When tetragonal La2MgO2Se2 (P42/nmc) is calculated with DD-r2SCANH with spin-orbit coupling, the lowest direct band-to-band transition energy minus band gap in DD-r2SCANH is 0.00 eV. When CaBiO2Cl (P21/m) is calculated with DD-r2SCANH with spin-orbit coupling, the lowest direct band-to-band transition energy minus band gap in DD-r2SCANH is 0.41 eV. When LuGa(BO3)2 (R-3) is calculated with DD-r2SCANH with spin-orbit coupling, the lowest direct band-to-band transition energy minus band gap in DD-r2SCANH is 0.18 eV. We ran DD-r2SCANH on monoclinic CaMgF4 (C2/c) and found that its lowest direct band-to-band transition energy minus band gap in DD-r2SCANH is 0.03 eV. When tetragonal AgHg2AlS4 (I-42m) is calculated with DD-r2SCANH with spin-orbit coupling, the lowest direct band-to-band transition energy minus band gap in DD-r2SCANH is 0.03 eV. When tetragonal ordered Ga0.5Al0.5Sb (P-4m2) is calculated with DD-r2SCANH with spin-orbit coupling, the lowest direct band-to-band transition energy minus band gap in DD-r2SCANH is 0.16 eV. When rhombohedral ordered Ba0.2Sr0.8O (R-3m) is calculated with DD-r2SCANH with spin-orbit coupling, the lowest direct band-to-band transition energy minus band gap in DD-r2SCANH is 0.00 eV. We ran DD-r2SCANH with spin-orbit coupling on monoclinic Y2O2(O2) (C2/m) and found that its lowest direct band-to-band transition energy minus band gap in DD-r2SCANH is 0.15 eV. When KBiW2O8 (C2/c) is calculated with DD-r2SCANH with spin-orbit coupling, the lowest direct band-to-band transition energy minus band gap in DD-r2SCANH is 0.17 eV. When orthorhombic Sr3AlSb3 (Cmce) is calculated with DD-r2SCANH with spin-orbit coupling, the lowest direct band-to-band transition energy minus band gap in DD-r2SCANH is 0.00 eV. We ran DD-r2SCANH with spin-orbit coupling on rhombohedral Tl2BaO2 (R-3m) and found that its lowest direct band-to-band transition energy minus band gap in DD-r2SCANH is 0.19 eV. We ran DD-r2SCANH on monoclinic Ca2Ti3O8 (C2/m) and found that its lowest direct band-to-band transition energy minus band gap in DD-r2SCANH is 0.21 eV.